Calculated properties

* Mn-doped Σ5 (001) twist grain boundary in bcc Mo, most stable site, one solute atom per 0.99 nm²: r²SCAN shortest Mn-Mo distance from the solute 2.48 Å, Bader charge of the Mn solute 0.03 e, Hirshfeld magnetic moment of the Mn solute 2.83 μB, Voronoi volume of the Mn solute 15.3 Å³